Simulation summary

Compound & Space group & System & Method & Remark & Result \\
\hline
the gas-phase dissociative ionization e⁻ + ReO → Re + O⁺ + 2 e⁻ & - & - & B2GP-PLYP-D3(BJ)//ωB97X-D3(BJ) & not checked against measurements; a ground state's spin is unsure; lacks the spin-orbit correction & thermodynamic threshold energy at 0 K 18.72 eV \\
pseudomorphic Ag/ML-WSe$_2$, where ML denotes a single layer of WSe$_2$ & - & 3 monolayers & r²SCAN+rVV10 & - & vacuum level relative to the Fermi level 3.90 eV; shortest interfacial bond length to substrate Se 2.69 angstrom; net Bader charge per atom of the first layer 0.03 e; abs(m$_s$) per atom in the topmost layer, Hirshfeld partitioning 0.00 μ_B; d-band center of the top layer relative to the Fermi level -4.20 eV \\
amorphous SiO$_2$ capped with amorphous Al$_2$O$_3$ & - & O atom (bonded to 4 Al at 1.80 to 2.13 Å; 2.4 Å into the amorphous Al2O3 from the interface) in a stack & HSE06 & one small model of the interface & ground-state intrinsic atomic orbital charge q$_{IAO}$ of O -0.86 e \\
m-Hf$_{0.5}$Zr$_{0.5}$O$_2$ (111) slab in vacuum (P21/c, 8 cation layers) & - & Hf and Zr in alternate planes, with 4 × (O replaced by 2 F) on each face per 49 Å² cell & r²SCAN+rVV10 & not checked against measurements & mean bond length of F bound to 3 cations (inside the film) 2.28 Å; mean Bader charge of F bound to 3 cations (inside the film) -0.79 e \\
a-InGaZnO$_4$ at a low density of 5.53 g/cm³ & - & O atom (bonded to 1 Ga and 2 Zn at 1.86 to 1.95 Å), defect-free, quenched sample 5 & r²SCAN with semicore states & such values missed their lab check; a learned potential made the glass & ¹⁷O quadrupolar coupling constant C_Q 3.48 MHz \\
h-BN-like AlN with 16.7% B substitution on the cation sublattice, layers constrained to be planar & - & clamped to the wurtzite phase's (0001) plane at -3% biaxial strain, one quasi-random Al40B8N48 cell & r²SCAN+rVV10 & - & average effective coordination number of Al 3.4; average bond length of Al 1.802 angstrom; average effective coordination number of B 3.0; average bond length of B 1.460 angstrom; average effective coordination number of N 2.8; average bond length of N 1.686 angstrom \\
bulk tetragonal (P4mm) BaTiO3 & - & stress-free & r²SCAN+rVV10 & not checked against measurements & spontaneous polarization normal to (001) 34.4 μC/cm² \\
MeOH adsorbed on TiN(111), with a full layer of NH in the places of the next N & - & coverage 1.08 per nm², intact & r²SCAN+rVV10 & an idealized termination & minimum H-bond length, adsorbate O-H···N (H···acceptor distance) 2.30 angstrom; largest Δr(O–H) upon adsorption 0.011 angstrom; largest Δr(C–O) upon adsorption -0.006 angstrom; largest Δr(C–H) upon adsorption 0.004 angstrom \\
single Ir adatom on Ir(111) with a 3:1 Ir:Ti mixed surface layer & - & - & RPBE & not checked against measurements; the added element's arrangement is assumed & adatom migration barrier for hopping in the most favorable direction 0.411 eV \\
aqueous cleavage of the Sn-O bond of Sn(OH)3-OIn(OH)2(H2O) (a cluster model of an oxide of In, Ga, Zn or Sn, such as IGZO or ITO) by F⁻ & - & 3 further explicit waters, etchant at 1 mol/L, a path on which the metal first binds the new group & LC-ωPBE-D3(BJ)/SMD//B3LYP-D4 & this method missed its lab check; the change with temperature is unreliable; the metal has fewer neighbors than in many solids, so may react far more easily than its film; the metal may hold too few waters; ωB97M-V's barriers on metals are below measured ones; forms with a further bridge, which can be much lower, were left out & base-10 logarithm of the per-bond Eyring rate in s⁻¹ at 80 °C and an etchant concentration of 1 mol L⁻¹ 7.0 \\
α-quartz SiO2 & P3221 & N on O's site next to P on Si's site, charge 0, C1 symmetry & PBEsol at r²SCAN's lattice & - & length of the defect's P-N bond 1.527 angstrom \\
extra Na atom in OSG (SiCOH) in which one quarter of the bridges are CH$_2$ & - & mean over cells' lowest sites & DD-PBE0 on r²SCAN geometries & not checked against measurements; the glass is a bond-switching model; charge or spin leaves the guest in some cells; an electronic state is unsure & (+/0) charge transition level above the VBM 7.03 eV \\
gaseous LaOCl & - & name: chlorooxolanthanum & PBE0-D3(BJ)//ωB97X-D3(BJ) & not checked against measurements & ionisation energy (vertical) 8.98 eV; ionization energy (adiabatic) 8.82 eV; electron affinity at the fixed neutral geometry 1.01 eV; AEA 1.00 eV; negative-ion vertical detachment energy 1.13 eV \\
In-Ga-Zn oxide (amorphous, 2:1:3 metal atomic ratio) & - & nearest metal to an H on metal at an O vacancy holding one H (charge -1; with two electrons trapped on metals) & r2SCAN & such values missed their lab check; a learned potential made the glass; some sites may ionize in a larger cell; some sites include a lasting rearrangement of the glass; most sites are probably less stable than at charge +1 & ⁶⁷Zn nuclear quadrupole coupling constant C_Q (mean absolute value, 5 sites with Zn in that position) 27.4 MHz; minimum absolute nuclear quadrupole coupling constant C_Q of zinc-67 among 5 sites where that atom is zinc 22.7 MHz; unsigned ⁶⁷Zn QCC (C_Q), max. over 5 Zn sites 37.9 MHz; 1σ variation over 5 Zn sites in the unsigned ⁶⁷Zn NMR quadrupolar coupling C_Q 6.1 MHz \\
wurtzite AlN & - & carbon interstitial (C$_{i}$), charge 0, spin 1, about Cs symmetry, nucleus: Al with 4 N at 1.87 to 1.90 Å, 4.59 Å from the atom with the most spin, mean of 2 alike & r²SCAN on HSE06 geometries & the ground state is unsure & aluminum-27 nuclear quadrupole coupling eQV_zz/h 2.38 MHz; local spin population from Voronoi analysis 0.005 electrons \\
elementary step SiHCl$_3$* + * → SiCl$_3$* + H* on Co(0001) & - & - & RPBE//rev-vdW-DF2 & the path may rise further; it probably has a faster way to split; only an estimate, as no saddle converged; further bonds break past the saddle & transition-state energy relative to the gas-phase reactant 1.28 eV \\
amorphous In-Ga-Zn oxide (In:Ga:Zn = 3:1:2) & - & O atom (bonded to 1 In, 1 Ga and 2 Zn; 3.94 Å from the defect) at an O vacancy holding one H (charge -1; as H on metal; the missing O was bonded to 2 In, 1 Ga and 1 Zn; nearest metals Ga at 1.9 Å, Zn at 1.9 Å, In at 2.1 Å, In at 2.3 Å and In at 3.7 Å) & r2SCAN & such values missed their lab check; a learned potential made the glass; metals trap two of the electrons, and in HSE06 such forms are almost never as stable as charge +1 & ¹⁷O quadrupolar coupling constant C_Q -2.93 MHz; EFG asymmetry parameter η 0.65 \\
Cu$_2$O(100) with bridging OH at an areal density of 5.6/nm², standing in for copper's native oxide & - & reaction O-H* + Hf(NMe2)4 → O-Hf(NMe2)3* + HNMe2 (Hf(NMe2)4 = tetrakis(dimethylamido)hafnium) at a full inhibitor layer of ethanol (bound by EtOH + OH* → C2H5O* + H2O; 5.6 per nm²), less one molecule per cell,, 1.43 nm² cell, gas at 10 Pa & transition-state theory on optB88-vdW//r²SCAN+rVV10 & not checked against measurements; with estimated vibrations & Arrhenius activation energy for reaction from the adsorbed state (250 °C) 1.12 eV; log10 k$_{fwd}$ (k$_{fwd}$ in s⁻¹, adsorbed reactant) at 250 °C -2.0; log10 of the reverse rate constant in s⁻¹ at 250 °C 8.4; log10 of the reaction probability at 250 °C -13.9 \\
clean (001) face of HfO$_2$ in the monoclinic phase & - & C atom (bonded to 2 H, O and C) of intact adsorbed EtOH, coverage 0.95 per nm² & PBEsol ΔSCF on r²SCAN+rVV10 geometries & its lab check passed, but had no case like this; the surface is metastable, as it has a lower form; at best metastable, as a reacted form is lower & C 1s core-electron binding energy (CEBE) from the adsorbate-free substrate's vacuum level on a scale anchored to one measured line 292.51 eV \\
α-Al$_2$O$_3$ & - & lanthanum–hydrogen defect pair (La$_{Al}$–H$_{i}$), charge -1, C1 symmetry, local vibrational mode: the highest of 3 & RPBE at r²SCAN's lattice & - & ω$_{harm}$ (80-site cell, 1 k-point) 1997 cm⁻¹ \\
aqueous cleavage of the Si-C bond of Si(OH)3-CH2NH2 (a cluster model of a low-k film, as made or after a plasma) by acid hydrolysis with H3O⁺ & - & 3 further explicit waters, etchant at 1 mol/L, an alternative to the lowest path found, associative path & PBE0-D3(BJ)/SMD//B3LYP-D4 & this method missed its lab check & effective activation Gibbs energy at 25 °C (maximum rise above the lowest preceding minimum, reactants included) 162.8 kJ/mol \\
Ta3N5 & Cmcm & O on N's site, on the 8f site with 3 Ta neighbours at a mean 2.01 Å, with the pure elements as reservoirs & r²SCAN with HSE06 band edges & not checked against measurements & formation energy (E$_F$ = E$_g$/2) -3.51 eV; thermodynamically stable charge state at E$_F$ = E$_{VBM}$ + E$_g$/2 1 e \\
D022 HfGa$_3$ & - & r2SCAN structure & LAK + Boltzmann transport with a constant relaxation time & the same calculation in r2SCAN missed its lab check on Hall coefficients for a constant mean free path; the mean Hall coefficient's sign depends on the scattering that is assumed & ordinary low-field Hall coefficient R$_H$ for B ∥ a at 295 K (negative for electrons) -0.526 ×10⁻¹⁰ m³/C; low-field ordinary R$_H$ (295 K, H ∥ c) 0.574 ×10⁻¹⁰ m³/C; ordinary ⟨R$_H$⟩ (295 K, B → 0, orientation average) -0.160 ×10⁻¹⁰ m³/C \\
gaseous AlHFCl & - & name: chlorofluorohydridoaluminium & r²SCAN-D4//ωB97X-D3(BJ) & not checked against measurements & AEA 0.88 eV; negative-ion vertical detachment energy 1.91 eV \\